Simulation summary

compound & symmetry & system & theory & remark & result \\
\hline
Mg$_{2}$InCr$_{3}$S$_{8}$ & No. 166 & - & r2SCAN and HSE06 & - & static k value 10.1 \\
L12 FeNi$_{3}$ & - & at 300 K & r2SCAN & metallic, and in good metals electrons carry most of the heat; the lattice part leaves out scattering by electrons, so may be too high & PBEsol Wiedemann-Franz electronic thermal conductivity κ$_{el}$ at 300 K 370 W/(m·K); lattice thermal conductivity 31 W/(m·K); isotopically pure lattice thermal conductivity 36 W/(m·K); lattice thermal conductivity including grain-boundary scattering (100 nm grains) 23 W/(m·K); lattice thermal diffusivity 8.8 mm²/s; isochoric volumetric heat capacity 3.49 MJ/(m³ K); C$_{v}$-weighted anharmonic phonon linewidth as % of frequency 0.50 \\